Computed values

crystal; symmetry; system; experiment; method; remark; result
O4ScTa; P-4m2, No. 115; -; -; LDA; -; "min. optical phonon freq. at Γ (imag. as negative) -113.7 1/cm; average high-frequency dielectric constant 6.177; isotropically averaged refractive index n(λ → ∞) 2.485; birefringence Δn (ne − no) -0.273"
MoS2; -; sheet, -0.5% uniaxial strain along a shortest lattice vector; -; LDA; -; min. optical phonon freq. at Γ (imag. as negative) 290.1 1/cm
tetragonal InLiO2; -; (001) biaxial strain, ε∥ = +3.6%, ε⊥ = 0; -; PBEsol; -; "min. optical phonon freq. at Γ (imag. as negative) 122.8 1/cm; average high-frequency dielectric constant 4.599; isotropically averaged refractive index n(λ → ∞) 2.145; birefringence Δn (ne − no) -0.021"
AlAsB2P2; P3m1, No. 156; uniaxially strained by +1.2% along [0001]; -; PBE; -; min. optical phonon freq. at Γ (imag. as negative) 104.4 1/cm
RuS4Sn; Cmmm, No. 65; -; -; PET-OMat-S (machine-learned potential); -; min. optical phonon freq. at Γ (imag. as negative) -185.2 1/cm
ScGaAl2N4; P-42m; -; -; PBEsol; -; "min. optical phonon freq. at Γ (imag. as negative) 206.7 1/cm; average high-frequency dielectric constant 5.705"
HfSSe; P3m1, No. 156; (0001) biaxial strain, ε = +2%; -; PBE+D3(BJ); -; min. optical phonon freq. at Γ (imag. as negative) 107.1 1/cm
MnFeCoNi; Pmmm; -; -; SevenNet-l3i5 (machine-learned potential); doubtful: it relaxed to a cell whose proportions differ from the given one's by over 8%; min. optical phonon freq. at Γ (imag. as negative) 100.5 1/cm
ordered ScIn0.5Ga0.5O3; R3, No. 146; uniaxially strained by +3% along [1-100]; -; r2SCAN; -; "min. optical phonon freq. at Γ (imag. as negative) 149.3 1/cm; average high-frequency dielectric constant 4.352; isotropically averaged refractive index n(λ → ∞) 2.086"
RbSrLaWO6; F-43m; -; -; PET-OMat-S (machine-learned potential); -; min. optical phonon freq. at Γ (imag. as negative) -141.8 1/cm
NaCd3; Pm-3m; -; -; AM05; -; min. optical phonon freq. at Γ (imag. as negative) 76.24 1/cm
Si2CGe; I-42d; +1.5% biaxial strain in the (100) plane; -; r2SCAN; -; min. optical phonon freq. at Γ (imag. as negative) 163.7 1/cm
Al7P2As5; R3m; -; -; PET-MAD-S 1.6 (machine-learned potential); -; min. optical phonon freq. at Γ (imag. as negative) 42.38 1/cm
Li2Ca4AgCd; R-3m; -; -; PET-MAD-S 1.6 (machine-learned potential); -; min. optical phonon freq. at Γ (imag. as negative) 61.26 1/cm
Al2CoNi; P4/mmm, No. 123; at 4 gigapascals; -; r2SCAN; -; min. optical phonon freq. at Γ (imag. as negative) 200.1 1/cm
SiC; P3m1; +1.2% biaxial strain in the (10-10) plane; "unstrained SiC (3C, F-43m): electronic permittivity 6.52 (index squared extrapolated to zero photon energy, refractive index extrapolation); unstrained SiC (6H, P63mc): refractive index 2.6 (visible range)"; PBEsol; -; "min. optical phonon freq. at Γ (imag. as negative) 161.4 1/cm; average high-frequency dielectric constant 7.191; isotropically averaged refractive index n(λ → ∞) 2.682"